Computed values

We ran DFT (r2SCAN) on tetragonal ordered Al₀.₂Sc₀.₈N (I4/m) (remark: doubtful) and found that its electron effective mass is 0.30 m0.